MgHf4In5 [P4/mmm], (101)-oriented surface, 12.2 Å thick film by DFT (PBEsol) -> surface energy 1.48 J/m²
RbCaBrI2 [P21/m], (010) surface, 9.2 Å film by MACE-MPA-0 (machine-learned potential) -> surface energy 0.16 J/m²